Li$_2$SO$_4$ in I$\bar{4}$2m
functional: r²SCAN
calculated least direct gap: 7.54 eV

TlRuSc$_2$(001) surface in P4/mmm
functional: r²SCAN+rVV10
surface energy: 1.21 J/m²